DFT results

Task: estimate the DFT (PBE) result for zincblende AlP.
Answer: volume 20.9 Å³/atom

Q: What does PBE+D3(BJ) give for a vanadium dopant on a Cr site in orthorhombic CrO3 in #40 (with 25% vanadium)?
A: The net spin moment of the cell is 0.999 μB and the largest spin moment on one atom is 0.480 μB.